Calculated properties

1. gaseous SiMe3(OEt), name: ethoxytrimethylsilane: binary-encounter-Bethe (BEB) theory on G0W0 levels//ωB97X-D3(BJ) (remark: not checked against measurements) total electron-impact ionization cross section Q_ion(12 eV) 0.413 Å², total electron-impact ionization cross section Q_ion(15 eV) 2.16 Å², total electron-impact ionization cross section Q_ion(20 eV) 6.91 Å², total electron-impact ionization cross section Q_ion(30 eV) 13.8 Å², total electron-impact ionization cross section Q_ion(50 eV) 19.3 Å², total electron-impact ionization cross section Q_ion(70 eV) 20.4 Å²
2. gaseous MgH(OH), name: hydrido(hydroxo)magnesium: binary-encounter-Bethe (BEB) theory on G0W0 levels//ωB97X-D3(BJ) (remark: not checked against measurements) total electron-impact ionization cross section Q_ion(12 eV) 0.393 Å², total electron-impact ionization cross section Q_ion(15 eV) 1.37 Å², total electron-impact ionization cross section Q_ion(20 eV) 2.74 Å², total electron-impact ionization cross section Q_ion(30 eV) 4.30 Å², total electron-impact ionization cross section Q_ion(50 eV) 5.37 Å², total electron-impact ionization cross section Q_ion(70 eV) 5.49 Å²